First-principles data

formula; system; theory; remark; standard Gibbs free energy change at 25 °C [kJ/mol]
aqueous conversion of [Ru(C2H7NO)2(H2O)2]³⁺ (octahedral, doublet, ligand bound by 2 alcohol OH and 2 amine N, protonated at coordinated alcohol O ×2) to [Ru(C2H6NO)(C2H8NO)(H2O)3]³⁺ (octahedral, doublet, ligand bound by 1 alcohol O, 1 alcohol OH and 1 amine N, protonated at amine N and coordinated alcohol O); "balanced by liquid water; ligand, in any protonation state: ethanolamine"; r2SCAN-D4/SMD//B3LYP-D4 with no outer waters; not checked against measurements; 4.2
aqueous conversion of [NbO(C3H2O4)(OH)2(H2O)]⁻ (distorted octahedral, singlet, ligand bound by 2 carboxyl O) to [NbO(C3H2O4)(OH)2]⁻ (square pyramidal, singlet, ligand bound by 2 carboxyl O); "balanced by liquid water; ligand, in any protonation state: malonate"; ωB97M-V/SMD//B3LYP-D4 with no outer waters; not checked against measurements; 7.1